## tetragonal PdMnSb (I-4m2, #119)
LAK results
remark: not the ground state
E_form: -0.4 eV per atom